First-principles data

Calculations on SrPtSn$_2$Si (space group I4mm) with PET-OMat-S (machine-learned potential) yield a formation energy of -0.60 eV per atom.